Compound, Space group, System, Theory, "net atomic charge of Co from Bader analysis, defect charge state +2 [e]", "net atomic charge of Co from Bader analysis, defect charge state +1 [e]", "net atomic charge of Co from Bader analysis, defect charge state 0 [e]", "net atomic charge of Co from Bader analysis, defect charge state -1 [e]"
InAl3P4, P-43m, "interstitial Co, alloy with an ordered atomic arrangement", r2SCAN, 0.53, 0.34, -0.08, -0.30